Compound, System, Functional, Remark, ⁶⁷Zn quadrupole coupling constant (C_Q) [MHz], Quadrupolar asymmetry
amorphous form of InGaZnO4, "Zn atom (bonded to 4 O; 4.00 Å from the defect) at an O vacancy (charge 0; the missing O was bonded to 1 In, 1 Ga and 2 Zn; nearest metals In at 1.7 Å, Zn at 1.9 Å, Zn at 2.1 Å, Ga at 2.6 Å and In at 3.3 Å)", r2SCAN, such values missed their lab check; a learned potential made the glass, 16.1, 0.33